GGA-PBEsol gives an amorphous Al2O3 MIM capacitor with (110)-oriented Mo electrodes, 6.2 added O atoms per nm² and one Mo replaced by Al (N = 8.9×10¹³ cm⁻², 1.0 Å from the electrode's outermost plane at interface 1, site with 6 Mo and 3 O bonds) (remark: one site in one model; not checked against measurements) a formation energy at the electrode's Fermi level (against fcc Al and bcc Mo) of -0.96 eV.

HSE06 hybrid DFT predicts that a Ti vacancy in a stack of amorphous HfO2 between TiN(001) electrodes (interface 1, first electrode layer from the oxide, 5 nitrogen and 1 oxygen neighbours, N = 8.6×10¹³ cm⁻²) (remark: one site in one model; a hybrid's energy for a metal is a doubtful reference; not checked against measurements) has a formation energy at the electrode's Fermi level (against hcp Ti) of 4.04 eV.

HSE06 hybrid DFT gives an O vacancy in a stack of amorphous ZrO2 between TiN(001) electrodes with 5.2 more O per nm² (2.0 Å from the electrode's outer plane at interface 2, at a site bonded to 1 Ti + 2 Zr, 8.6×10¹³ per cm²) (remark: one site in one model; the defect moves or rebonds away from this site; includes another atom's leaving its site; includes a wider rearrangement of the stack; not checked against measurements) a formation energy at the electrode's Fermi level (against O2 molecules) of 1.31 eV, a scavenging energy to move this site's O into the electrode (negative if favourable) (on an inner site of the electrode's N, which is pushed towards the interface or into it) of 1.14 eV, a scavenging energy to move this site's O into the electrode (negative if favourable) (in a vacancy of N that the electrode already has) of -3.03 eV and an energy to move this site's O to the nearer interface (negative if favourable) of 0.08 eV.